Computed values

Task: estimate the r²SCAN+SOC result for Cu1 Ge1 Hf1 Si1 (space group P4/nmm, #129).
Answer: DOS within ~0.2 eV of E_F 0.369 states/eV per atom

Task: estimate the DFT-LDA result for Cu1 Mo2 Rh1 (space group P4/mmm, #123) (constrained to the Mo2IrRh lattice).
Answer: DOS within ~0.2 eV of E_F 1.029 states/eV per atom and mean carrier speed at the Fermi energy 3.461 10⁵ m/s

Task: estimate the r2SCAN meta-GGA result for Ir1 Ru5 Ti2 (space group Amm2, #38).
Answer: DOS within ~0.2 eV of E_F 1.052 states/eV per atom

Q: What does EV93 give for In4SSe3Te2 (space group R3m)?
A: The DOS within ~0.2 eV of E_F is 0.162 states/eV per atom.